Simulation summary

1. N on O's site in amorphous Ga-Zn oxide (Ga:Zn = 1:2), charge 0, with N bonded to Ga at 1.89 Å, Ga at 1.94 Å, Zn at 1.95 Å: r²SCAN (remark: a learned potential made the glass) net atomic charge of that N from Bader analysis -1.15 e
2. N dopant at the O site of amorphous Ga-Zn-O with cation ratio Ga:Zn = 1:1, charge state 0, bond lengths N–Ga 1.91 and 1.92 Å, N–Zn 1.93 Å: r²SCAN (remark: a learned potential made the glass) net atomic charge of that N from Bader analysis -1.17 e